Ba3(BO3)(PO4) in P6_3mc, No. 186 by DFT-r2SCAN → theoretical band gap 3.87 eV
Ba3Al2Te6 in C2/c, No. 15 by DFT-HSE06 → theoretical band gap 2.49 eV
NbSCl3 in P2/c, No. 13 by DFT-HSE06 → theoretical band gap 1.97 eV
Li3BN2 in C2/c by DFT-HSE06 → theoretical band gap 4.36 eV
PaPtIn in F-43m by DFT-HSE06 → theoretical band gap 0.59 eV
LaOCl in R-3m, No. 166 by DFT-r2SCAN → theoretical band gap 4.41 eV
LaAuOTe in P4/nmm, No. 129 by DFT-HSE06 → theoretical band gap 1.63 eV
KNaTlPO4 in P2_1/m, No. 11 by DFT-r2SCAN → theoretical band gap 4.26 eV
MgPtAs in F-43m by DFT-PBEsol → theoretical band gap 0.00 eV
CaLa2GeCl4 in R-3m, No. 166 by r²SCAN+rVV10 → theoretical band gap 0.90 eV
Hf3B2C2 in R-3m by DFT-r2SCAN → theoretical band gap 0.00 eV
LiAgI2 in I-42d, No. 122 by QSGW → theoretical band gap 5.28 eV
NaNbO3 in R3m, No. 160 by DFT-HSE06 → theoretical band gap 3.78 eV [experiment: NaNbO3 (Pbcm): band gap 3.4 eV (approximate typical value)]
N3Cl in Cmc21 by r²SCAN+D4 → theoretical band gap 2.70 eV
Fe2Al in P-3m1, No. 164 by DFT-r2SCAN → theoretical band gap 0.00 eV
RbICl2 in Pa-3 by DD-RSH-CAM with spin-orbit coupling → theoretical band gap 5.03 eV
MgTeO4 in P2/c by DFT-HSE06 → theoretical band gap 3.79 eV
Ga2TeSe2 in Cc by DFT-HSE06 → theoretical band gap 2.05 eV
InSiTe3 in P-31m, No. 162 by DFT-HSE06 → theoretical band gap 0.82 eV
Ho2Ge2O7 pyrogermanate by DFT-HSE06 (remark: 4f levels left out) → theoretical band gap 5.78 eV
CuSi2P3 in Cc by DFT-HSE06 → theoretical band gap 0.99 eV
ZnWO2Cl4 in I-4m2, No. 119 by DFT-HSE06 → theoretical band gap 1.48 eV
Sc2InC in R-3m, No. 166 by DFT-r2SCAN → theoretical band gap 0.00 eV
ZnThN2 in P6_3/mmc, No. 194 by DFT-HSE06 → theoretical band gap 2.71 eV
phosgenite-type Pb2(CO3)Br2 by G0W0 with spin-orbit coupling → theoretical band gap 3.95 eV
KPtScTe4 in P3m1, No. 156 by rev-vdW-DF2 → theoretical band gap 0.00 eV
YMg3Au4 in Im-3m, No. 229 by DFT-PBE → theoretical band gap 0.00 eV
MgSc2O4 in R3m, No. 160 by DFT-HSE06 → theoretical band gap 5.88 eV
Li4TiGeO6 in Cm, No. 8 by DD-r²SCANH with spin-orbit coupling → theoretical band gap 7.87 eV
Tl2PdCl4 in P4/mmm, No. 123 by DFT-HSE06 → theoretical band gap 2.09 eV
Bi2ZnTiO6 in I4mm, No. 107 by DFT-r2SCAN → theoretical band gap 2.00 eV
NaCuGe4Te5 in I-4, No. 82 by DFT-HSE06 → theoretical band gap 1.19 eV